Computed values

When the reaction Hf(Cp)* → Hf* + (Cp)* on Hf/N-terminated HfN(100) is calculated with RPBE//rev-vdW-DF2 (remark: the program warned about an electronic state; the saddle has no imaginary mode on a rigid slab; close to its periodic image, so may depend on the cell's size; a much lower path may exist), the forward barrier Ea,fwd, referenced to the adsorbed reactant is 2.18 eV. We ran PBE0-D3(BJ)/SMD//B3LYP-D4 with no outer waters on the replacement of H2O in [SnF4(H2O)2] by F⁻ to form [SnF5(H2O)]⁻ in aqueous solution (remark: the same calculation in ωB97M-V/SMD missed its lab check; the method's mean absolute error on like measurements is 8.8 log units) and found that its binding constant expressed as log10 K at 25 °C is 20.8. We ran HISS on interstitial W in wurtzite GaN [P63mc] (net spin 0 μB at charge +4 and 1 μB at charge +3, in a metastable form at charge +4) (remark: such barriers missed their lab check, and real ones can be far lower) and found that its Marcus barrier height for electron trapping at the defect with charge +4 is 1.58 eV, its classical hole-capture energy barrier from the crossing of the configuration-coordinate curves, initial charge +3 is 0.08 eV and its Eb (Marcus), hole capture, q = +3 is 0.06 eV. When gaseous InMe2Ph (name: dimethyl(phenyl)indium) is calculated with ωB97M-V without VV10//ωB97X-D3(BJ) (remark: not checked against measurements), the isotropic static electronic polarizability is 19.9 Å³. When the reaction O-H* + SnCl4 → O-SnCl3* + HCl on dried amorphous SiO2, with strained, exposed Si and 1.4 free OH per nm² (1.45 nm² cell, gas at 10 Pa) is calculated with transition-state theory on r2SCAN+rVV10 (remark: this method missed its lab check on sticking probabilities; one patch of a glass that a learned potential made; the slab has a lower form; with estimated vibrations), the base-10 logarithm of the Arrhenius A factor for reaction from the adsorbed precursor state in s⁻¹ at 250 °C is 13.1 and the log10 of the first-order rate constant for reaction of the adsorbed species, in s⁻¹, at 250 °C is 3.4. When a single H trapped at an O vacancy in amorphous In–Zn–O with an In:Zn cation ratio of 1:3 is calculated with HSE06 (relaxed in HSE06) (remark: a learned potential made the glass; not checked against measurements; in r2SCAN it would probably ionise first at some sites), the standard deviation over sites of the lowest single-hop barrier, charge +1, from H on metal to a hydroxyl is 0.29 eV. We ran HISS on Cl occupying the oxygen site in amorphous 2:2:1 In-Ga-Zn oxide (where the host O had bonds of 1.93, 2.09, 2.15 and 2.15 Å to Ga, In, Zn and In, respectively) (remark: a learned potential made the glass; not checked against measurements; one site in one model; includes a lasting rearrangement of the glass) and found that its (+/-) charge transition level below the CBM is -0.10 eV. When a substitutional Li impurity in Co (cobalt) [Fm-3m] is calculated with PBEsol (remark: the same calculation in RPBE missed its lab check), the diagonal component of the isotropic elastic dipole tensor, P11 = P22 = P33 (positive for lattice expansion) is 0.4 eV. When the reaction B-C + HF → B-F + H-C of one molecule with one B-C bond in amorphous SiBCN network in which 8% of the atoms are hydrogen (simulation cell Si28B24N54C8H10) (at the bond with the most stable TS found) is calculated with r2SCAN on r2SCAN+rVV10 geometries (remark: barely checked against measurements; the glass is a bond-switching model; this glass's gap and easiest reactions may be those of defects; probably about 0.2 eV too low, to judge by coupled cluster on molecules; the molecule may have easier ways to react), the reaction barrier measured from the molecule's most stable state beside the bond is 0.88 eV. We ran ωB97X-D3(BJ) on the gas-phase insertion pathway from BBr3 + SiCl2 to BBr2SiBrCl2 and found that its entropy change from separated reactants to the transition state on the singlet potential energy surface at 298 K and 1 bar is -153.9 J/(mol K) and its ZPE contribution to ΔH‡ relative to the separated reactants on the singlet surface is 0.8 kJ/mol. We ran r2SCAN+rVV10//rev-vdW-DF2 on the reaction MoO(NH3)Cl* → MoO(NH3)* + Cl* on Mo/N-terminated β-Mo2N(001) (remark: the same calculation in rev-vdW-DF2 missed its lab check) and found that its forward barrier Ea,fwd, referenced to the adsorbed reactant is 0.75 eV. We ran PBE0-D4//rev-vdW-DF2 on solid C10H30O3Si7 (SMILES C[Si]12O[Si]3(C)[Si](C)(C)[Si](C)(O1)[Si](C)(C)[Si](C)(O2)[Si]3(C)C) (molecular crystal, SG C2/m, 2 f.u./primitive cell) (remark: the same calculation in rev-vdW-DF2 missed its lab check on differences between like compounds) and found that its ΔE_sub (static, no vibrations) is 105.8 kJ/mol, its heat of sublimation at 298 K (approximated as static energy − 2RT) is 100.8 kJ/mol and its D4 dispersion contribution to the static sublimation energy is 127.0 kJ/mol. When the reaction O-[C4H12NSi]* + MoCl5 → O-MoCl4* + [C4H12NSi]Cl* at a full inhibitor layer of bis(dimethylamino)dimethylsilane (bound by SiMe2(NMe2)2 + H* → SiC4H12N* + C2H7N; 2.0 per nm²) on amorphous TiO2 with 4.1 OH per nm² (1.46 nm² cell, gas at 10 Pa) is calculated with transition-state theory on rev-vdW-DF2//r2SCAN+rVV10 (remark: not checked against measurements; one patch of a glass that a learned potential made; the adsorbed precursor is ionized, so this holds only at about one per cell; the product can fall back, so it assumes a further step that takes 1 s; with estimated vibrations), the log10 of the net rate per site in s⁻¹ at 250 °C, ignoring competing reactions is -8.7, the log10 of the net rate per site in s⁻¹ at 400 °C, ignoring competing reactions is -9.9 and the log10 of the net rate per site in s⁻¹ at 550 °C, ignoring competing reactions is -10.6. When cyclo[CH(SiH)CHCHCHCH] adsorbate on the Si-terminated (112) facet of tetragonal MoSi2 is calculated with rev-vdW-DF2 (remark: the surface itself rearranges), the Bader charge on the adsorbate (net) is -2.19 e, the adsorbate-induced work function change, one adsorbate per 1.24 nm² is -0.32 eV and the top harmonic vibrational frequency of the adsorbed species is 2966 cm^-1. When a surface Si atom (bonded to 4 Co and 2 Si, and to C of the adsorbate; 1.0 Å below the adsorbate-free surface's top heavy atom) beside reacted CF (split into C (on Si) and F (on Si)) on clean Si-Co-Si trilayer-terminated CoSi2(111) (surface coverage 0.91 nm⁻²) is calculated with PBEsol ΔSCF on r2SCAN+rVV10 geometries (remark: its lab check passed, but had no case like this; other products may be lower), the Si 2p3/2 core-electron binding energy (CEBE) from EF on a scale anchored to one measured line is 99.85 eV and the Si 2p3/2 chemical shift referenced to the substrate's own Si 2p3/2 line is 0.27 eV. When an F atom (bonded to Mo; accepting an H bond from O; F-Mo 1.89 Å; one of 4 alike) of intact adsorbed MoF6 on non-crystalline Al2O3 carrying 7.2 OH per nm² of surface (surface coverage 0.90 nm⁻²) is calculated with r2SCAN+rVV10 (remark: one small patch, and a learned potential made the glass; the surface is metastable, as it has a lower form; includes a rearrangement of the slab; at best metastable, as a reacted form is lower; a bond of the surface opens), the H···acceptor distance of the hydrogen bond accepted from O is 2.04 Å and the height z (z = 0 at the top heavy atom of the adsorbate-free surface) is -0.5 Å. We ran PBE0-D3(BJ) on the gas-phase reaction Bi(NEt2)3 → Bi(NHEt)(NEt2)2 + C2H4 and found that its magnitude of the imaginary frequency at the transition state is 1111 cm^-1, its C···H separation in the TS structure for the bond undergoing scission is 1.683 Å, its N···C separation in the TS structure for the bond undergoing scission is 1.535 Å and its forming N-H bond length in the transition state is 1.158 Å. We ran ωB97M-V//ωB97X-D3(BJ) on gaseous InF3(C2H4) (name: (ethylene)trifluoroindium) and found that its C 2p character of the excess-electron orbital in the relaxed anion is 79 %, its In 5s character of the excess-electron orbital in the relaxed anion is 8 %, its F 2p character of the excess-electron orbital in the relaxed anion is 5 % and its r_rms (added-electron orbital, anion at its optimized geometry) is 1.8 Å. We ran r2SCAN+rVV10//rev-vdW-DF2 on the reaction Al(N(CH3)2)2Cl* → Al(N(CH3)2)Cl* + N(CH3)2* on Al/Ni-terminated NiAl(110) (remark: this method puts whole depositions too far uphill) and found that its energy of reaction with all species adsorbed separately is 0.58 eV. When the polar Pca2₁ phase of Hf0.5Zr0.5O2 with 6.25 cat.% Co and compensating vacancies on 3.12% of O sites (fully relaxed, single Hf15Zr15Co2O62 SQS) is calculated with PBEsol (remark: not checked against measurements), the a is 5.218 Å, the unit-cell dimension along the b axis is 5.033 Å and the lattice constant c is 5.069 Å. We ran r²SCAN on an O vacancy with added H near the interface of amorphous Al2O3 on amorphous InGa3Zn2O8 (1.1 Å into the amorphous InGa3Zn2O8 from interface 1) (remark: one site in one model; the passivant doesn't stay bonded at the defect; this method missed its lab check) and found that its relaxed O-H bond length, charge +3 is 1.019 Å, its harmonic O–H stretching wavenumber in charge state +3 is 2667 cm^-1, its anharmonic O–H stretch-mode frequency at charge state +3 is 2145 cm^-1, its harmonic vibrational frequency of the O-D stretch, charge +3 is 1942 cm^-1 and its anharmonically corrected O-D stretch wavenumber for charge state +3 is 1667 cm^-1. When wurtzite AlN with Y on 8.33% of the cation sites (stress-free, one quasi-random Al44Y4N48 cell) is calculated with HSE06 (remark: this method missed its lab check), the computed VBM–CBM gap (counting any defect levels) is 4.97 eV. When Si-site Sc in 3C-silicon carbide (chemical potentials referenced to the elemental phases) is calculated with HSE06 (remark: a hybrid suits this metal reservoir poorly; not checked against measurements), the midgap formation energy is 2.63 eV, the thermodynamically stable charge state at EF = E_VBM + Eg/2 is -1 e, the defect formation energy of the 0 charge state for EF at the valence band edge is 3.19 eV and the defect formation energy of the -1 charge state for EF at the valence band edge is 3.74 eV. We ran PBEsol on anatase-type TiO2 containing 1 oxygen vacancy and 2 Ti-site Al for every 12 formula units (one special quasirandom structure, stress-free) (remark: the same calculation in r2SCAN+rVV10 missed its lab check; these methods wrongly put other TiO2 phases below rutile) and found that its ΔE vs. rutile is -73.0 meV per formula unit.